First-principles data

Rh (Fm-3m), interstitial P
functional: r2SCAN + defect scattering theory
specific residual resistivity (dilute limit): 3.58 μΩ cm per at.%

hydrogenated amorphous silicon-carbon alloy (a-SiC:H) with 42 at.% H (model composition Si40C44H60), reaction Si-C + H2 → Si-H + H-C of one molecule with one Si-C bond, at a representative 1.89 Å Si–C bond, with the attacked Si coordinated by 4 C, and the leaving C by 2 H and 2 Si at 105°, 107° and 115° to that bond
functional: PBE0-D3(BJ) on r2SCAN+rVV10 geometries
remark: barely checked against measurements; the glass is a bond-switching model; probably about 0.2 eV too low, to judge by coupled cluster on molecules; the highest of 2 saddles
E(TS) − E(free molecule) − E(empty glass): 2.93 eV
energy barrier relative to the most stable pre-reaction complex at the bond: 3.01 eV

dissociative (e,2e) reaction of gas-phase GeH(OH) leading to neutral Ge(OH) and the H⁺ ion
functional: B2GP-PLYP-D3(BJ)//ωB97X-D3(BJ)
remark: not checked against measurements
thermodynamic threshold (T = 0 K): 16.36 eV

BCl2/α-cristobalite SiO2(101), single-silanol density 4.9 nm⁻², coverage 0.61 × 10¹⁴ cm⁻², molecular state
functional: r2SCAN+rVV10
remark: at best metastable, as a reacted form is lower in r2SCAN+rVV10
shortest B_ads–O_surf bond distance: 1.57 angstrom
shortest O-H···Cl hydrogen bond length, from surface H to acceptor Cl: 2.21 angstrom
largest change in B–Cl bond distance upon adsorption: 0.100 angstrom

gaseous Ir(Me-amd), name: (N,N'-dimethylacetamidinato)iridium
functional: ωB97M-V//ωB97X-D3(BJ)
Ir 5d component of the MO emptied upon vertical ionization: 78 %
N 2p component of the MO emptied upon vertical ionization: 18 %
root-mean-square radius of the orbital emptied on vertical ionisation: 1.4 angstrom

O2 as a molecular interstitial in an amorphous oxide with cation composition In:Zn = 1:3, at a site beside a void where it rests at charge 0 as a triplet O2 molecule, with O bonded to Zn at 2.23 Å, and O bonded to In at 2.48 Å, Fermi level at the conduction band minimum, against O2 gas
functional: r²SCAN
remark: a learned potential made the glass; not checked against measurements, and a related check on crystals missed; without dispersion; one site in one model; in a larger cell the conduction band may take its electrons
defect formation energy, q = -2: 0.54 eV

entrance-channel complex of the gas-phase Al(CH3)2Cl + HCl → Al(CH3)Cl2 + CH4 protolysis, multiplicity: singlet
functional: PW6B95-D3(BJ)//ωB97X-D3(BJ)
remark: not checked against measurements
enthalpy change from the free reactants at 298 K: -27.4 kJ mol⁻¹

zincblende AlAs (F-43m), Sn_As, charge -1, defect conc. 1E20 cm-3, w/o free-carrier scattering
functional: PBEsol (partly with r2SCAN force constants) + T-matrix and Boltzmann transport
remark: the same calculation in r2SCAN missed its lab check on dopants that give free carriers; the defect's scattering is probably a little low
κ_L at 200 K: 51.5 W/m-K
κ_L at 400 K: 28.1 W/m-K
κ_L at 600 K: 19.3 W/m-K